Na₇Al₃O₈ in P-1, neutral missing Na atom (VNa) (site 4 of 7), 36-atom cell by r2SCAN meta-GGA -> net spin magnetic moment per cell 1 μ_B, max. atomic spin moment ms 0.231 μ_B
orthorhombic BaCl₂ in Pnma, (010) slab, 7.0 Å film by rSCAN -> conduction band minimum below the vacuum level 1.56 eV